Simulation summary

initially clean buckled-dimer Si(100)-p(2×2) with 10.2 Cl atoms added per nm², one impact of a neutral 25 eV Ar atom, incident along the normal, aimed at a point 0.1 Å from the highest Si atom, on a line that passes 1.85 Å from Cl 1.0 Å above the top and 0.10 Å from Si at the top, slab at 0 K, at the moment of the greatest force on the projectile by PBEsol on r2SCAN geometries (remark: not checked against measurements; one trajectory, not a mean) → P.E. w.r.t. the resting slab and a non-interacting projectile 14.39 eV
clean W(110), one impact of a neutral 25 eV H atom, impact along the surface normal, target point offset 0.1 Å from the highest W, initial lateral distances 0.10 Å to top W and 1.48 Å to subsurface W (2.1 Å deep), substrate temperature 0 K, at the time of maximum force on the incident particle by RPBE on r2SCAN geometries (remark: not checked against measurements; one trajectory, not a mean; leaves out the loss to the electrons, which may be larger) → P.E. w.r.t. the resting slab and a non-interacting projectile 25.10 eV
clean Pt(111), one impact of a neutral 6.8 eV Xe atom, θi = 45° from the normal, impact parameters b1 = 1.59 Å and b2 = 1.69 Å (both top-layer Pt), Ts = 0 K, at F_max on the projectile by r²SCAN (remark: not checked against measurements; one trajectory, not a mean) → P.E. w.r.t. the resting slab and a non-interacting projectile 2.43 eV